DFT results

MACE-MPA-0 (machine-learned potential) run on Ta4NbPt (Amm2) (remark: doubtful: the cell and its end members may not have kept one structure) finished: energy of mixing from Nb5Pt and Ta5Pt in the Cmmm structure = -15.79 meV/atom
MACE-MPA-0 (machine-learned potential) run on Ta2Nb3Pt (Cmmm) (remark: doubtful: the cell and its end members may not have kept one structure) finished: energy of mixing from Nb5Pt and Ta5Pt in the Cmmm structure = 19.91 meV/atom